Calculated properties

MgBe$_{3}$TiB$_{3}$P$_{3}$O$_{18}$ (space group P$\bar{6}$c2, #188)
functional: HSE06
volume per atom: 10 Å^3/atom

Mg$_{2}$ZnO$_{3}$ (space group Immm, #71)
functional: HSE06
calculated bandgap energy: 4.8 eV